Calculated properties

- initially unpassivated iridium (111) surface with iodine adsorbed to an areal density of 11.8 atoms/nm², 0.76 nm² supercell: r2SCAN+rVV10 (remark: a rebuilt layer, which a real surface needn't reach; from a provisional projection) mean I-Ir ICOHP for added I bonded to 1 Ir -2.42 eV, mean ICOBI per I–Ir bond, added I with 1 Ir neighbours 0.54